Calculated properties

Crystal; Case; Functional; Remark; Result
Ta2O5 glass; Au substituting for Ta (AuTa); HSE06 hybrid DFT; "this method missed its lab check; a learned potential made the glass; only 2 of 6 sites gave a value"; 1σ site-to-site variation in the vertical trap level above E_V, charge state change -1 to 0 0.52 eV
amorphous SiO2; Bi on Si's site; HSE06 hybrid DFT; "this method missed its lab check; a learned potential made the glass; HSE06 spreads holes too much in silica"; "1σ site-to-site variation in the vertical trap level above E_V, charge state change +1 to 0 1.62 eV; 1σ site-to-site variation in the vertical trap level above E_V, charge state change 0 to +1 0.19 eV; 1σ site-to-site variation in the vertical trap level above E_V, charge state change 0 to -1 0.45 eV; 1σ site-to-site variation in the vertical trap level above E_V, charge state change -1 to 0 0.17 eV; 1σ site-to-site variation in the vertical trap level above E_V, charge state change -2 to -1 0.62 eV"
SiN1.333 glass; Ag interstitial (Ag(i)); HSE06 hybrid DFT; "this method missed its lab check in oxides; a learned potential made the glass; only 2 of 6 sites gave a value"; 1σ site-to-site variation in the vertical trap level above E_V, charge state change +1 to +2 0.26 eV
HfSiO4 glass; Ga substituting for Si (GaSi); HSE06 hybrid DFT; "this method missed its lab check; a learned potential made the glass; only 3 of 6 sites gave a value; often inside a band"; 1σ site-to-site variation in the vertical trap level above E_V, charge state change -2 to -3 0.36 eV
ZrO2 glass; Pt substituting for Zr (PtZr); HSE06 hybrid DFT; "this method missed its lab check; a learned potential made the glass"; "1σ site-to-site variation in the vertical trap level above E_V, charge state change +1 to 0 0.24 eV; 1σ site-to-site variation in the vertical trap level above E_V, charge state change 0 to +1 0.17 eV; 1σ site-to-site variation in the vertical trap level above E_V, charge state change 0 to -1 0.23 eV; 1σ site-to-site variation in the vertical trap level above E_V, charge state change -1 to 0 0.36 eV; 1σ site-to-site variation in the vertical trap level above E_V, charge state change -1 to -2 0.62 eV; 1σ site-to-site variation in the vertical trap level above E_V, charge state change -2 to -1 0.45 eV"